{"formula": "hexagonal Hf2ZrB6(10-12) surface", "sg": "P6/mmm", "xc": "r²SCAN", "surface energy [J/m²]": 3.41}
{"formula": "monoclinic FeSbTe(100) surface", "sg": "P21/c", "xc": "r²SCAN", "work function [eV]": 4.68}
{"formula": "orthorhombic MnGa4(100) surface", "sg": "Pnnm", "xc": "r²SCAN", "surface energy [J/m²]": 0.73}
{"formula": "orthorhombic GdFeAl4", "sg": "Pmma", "xc": "r2SCAN+DMFT at 600 K with a fixed double counting, paramagnetic", "paramagnet's gap by DMFT [eV]": 0.0, "mass enhancement by DMFT": 1.22, "electronic heat capacity coefficient γ by DMFT, per formula unit [mJ/(mol K²)]": 7.2, "instantaneous local moment by DMFT [μB]": 1.642, "lasting local moment by DMFT [μB]": 0.24}